With HSEsol+SOC, we obtain for Sc6Sn2SiTe3 (C2/m, monoclinic) (P = 2 GPa) a calculated band gap of 0.00 eV.
With HSE06, we obtain for ordered GaAs0.25P0.25Sb0.5 (I-4, tetragonal) (+0.5% [100] uniaxial strain) a calculated band gap of 1.21 eV.
As measured, unstrained GeS2 (phase not stated) has a band gap of 3.4 eV. Calculations on germanium disulfide (Fdd2, orthorhombic) (+4.5% [001]/[010] shear strain) with HSE06 yield a calculated band gap of 3.65 eV.
Calculations on MnP-type cobalt monophosphide with HSE06 yield a calculated band gap of 0.00 eV.
With HSE12s+SOC, we obtain for BaNiCu2 (R-3m, rhombohedral) a calculated band gap of 0.00 eV.
With mBEEF, we obtain for Al3Ga2NPAs3 (Cm) a calculated band gap of 0.80 eV.
Calculations on ordered Ta0.5Nb0.5SSe (P3m1, trigonal) with TASK yield a calculated band gap of 0.00 eV.
With HSE06, we obtain for Cd2Sn3O8 (C2/m) (at 3 GPa) a calculated band gap of 3.06 eV.